compound & case & method & remark & result \\
\hline
OH-terminated amorphous SiO2 (4.1 OH nm⁻²) & HfI4 adsorbed on a full inhibitor layer of trimethoxy(propyl)silane (bound by Si(nPr)(OMe)3 + H* → SiC5H13O2* + CH4O; 2.8 per nm²), less one molecule per cell,, 1.45 nm² supercell & r²SCAN+rVV10 & not checked against measurements; one patch of a glass that a learned potential made; the slab has a lower form & molecular adsorption energy (negative if bound) -1.39 eV \\
adsorbed CH2C(O)O on Mo(111) & - & RPBE//rev-vdW-DF2 & the same calculation in rev-vdW-DF2 missed its lab check & formation energy (against CH4(g), H2O(g) and H2(g)) 1.43 eV \\